Simulation summary

cubic Y2O3 in Ia-3, Ca on Y's site next to Hf on Y's site, charge -1, spin 1/2, on the Y site with 6 O at a mean 2.28 Å and the Y site with 6 O at a mean 2.28 Å, about C1 symmetry, nucleus: Y with 6 O at 2.24 to 2.38 Å, 3.8 Å from the atom with the most spin by HSE06 hybrid DFT (remark: hardly checked against measurements for such a metal; the orbital term is left out, and may be large; the isotropic part lacks core polarization) → smallest-magnitude principal value of the ⁸⁹Y hyperfine tensor -25.2 MHz, ⁸⁹Y HFC principal value (middle in magnitude) -26.5 MHz, ⁸⁹Y HFC principal value (largest in magnitude) -35.2 MHz
zircon-type ZrSiO₄, Y_Zr center, charge 0, spin 1/2, about C1 symmetry, nucleus: Y with 8 O at 2.22 to 2.39 Å, part of the defect, 4.83 Å from the atom with the most spin by HSE06 hybrid DFT (remark: the defect's images may have set the spin's place; the isotropic part lacks core polarization) → smallest-magnitude principal value of the ⁸⁹Y hyperfine tensor -1.08 MHz, ⁸⁹Y HFC principal value (middle in magnitude) -1.08 MHz, ⁸⁹Y HFC principal value (largest in magnitude) -3.17 MHz